Calculated properties

HfSi8Ti2V (space group P1, #1) by MS-PBEl → density of states within about 0.4 eV of the Fermi energy 0.361 states/eV per atom
As5PSc6 (space group C2/m, #12), Se atom occupying an As lattice site (site 3 of 3), 1 out of 20 by r2SCAN+SOC → density of states within about 0.4 eV of the Fermi energy 0.127 states/eV per atom
cobalt distannide (space group I4/mcm, #140), Ti atom occupying a Sn lattice site, 1 out of 16 by r2SCAN meta-GGA → density of states within about 0.4 eV of the Fermi energy 0.522 states/eV per atom
D022 vanadium trialuminide by vdW-DF-cx → density of states within about 0.4 eV of the Fermi energy 0.291 states/eV per atom
IrPtSn4 (space group P4/mmm, #123) by r2SCAN meta-GGA (remark: doubtful) → density of states within about 0.4 eV of the Fermi energy 0.279 states/eV per atom
AlHf3N (space group Cmcm, #63) by N12 → density of states within about 0.4 eV of the Fermi energy 0.490 states/eV per atom
BiTi2 (space group I4/mmm, #139) by r2SCAN+SOC → density of states within about 0.4 eV of the Fermi energy 1.111 states/eV per atom
Al3Ta5 (space group Fmmm, #69), Hf atom occupying a Ta lattice site (14-fold site), 1 out of 20 by HSE06 hybrid DFT → density of states within about 0.4 eV of the Fermi energy 0.390 states/eV per atom
In9GaSn2 (space group P4/mmm), neutral Ga interstitial, 24-atom cell by SCAN+rVV10 (remark: doubtful: a label or description may not fit the structure that was computed) → density of states within about 0.4 eV of the Fermi energy 0.422 states/eV per atom
Pt2Si (space group I4/mmm), Nb substituting for Si, 1 in 8 by r2SCAN meta-GGA → density of states within about 0.4 eV of the Fermi energy 0.279 states/eV per atom
Al5Ni3Ru2 (space group Cmmm, #65) by HSE06 hybrid DFT → density of states within about 0.4 eV of the Fermi energy 0.311 states/eV per atom
Ag11CuSbSn3 (space group Pmm2, #25), Cd atom occupying an Ag lattice site (site 6 of 6), 1 out of 22 by optB88-vdW → density of states within about 0.4 eV of the Fermi energy 0.260 states/eV per atom